First-principles data

PBEsol, with independent particles predicts that hexagonal Hf2CSb (space group No. 194) (gap: HSE06) has a thickness for OD 3 at 193 nm of 47 nm, a Re(ñ) of the film at 193 nm of 1.76 and a film extinction coefficient at 193 nm of 2.27.